We ran HSE06+D3 on monoclinic CuC4N2H4Cl2 (C2/m) and found that its computed band gap is 2.94 eV.